- YNi2 (100) on Nb3B4 (001): r²SCAN+rVV10 W_sep 3.96 J/m2, d_min (film–substrate) 2.10 Å, contact potential difference -0.62 eV
- Si-for-Ga substitution at the Au/GaAs interface, Au(001) on GaAs(001), sheet concentration of 0.78×10¹⁴ atoms/cm²: r2SCAN meta-GGA (remark: the reference site may not be converged; an idealized interface; this method failed its lab check on Si and Ge) E_seg (relative to bulk GaAs) -0.87 eV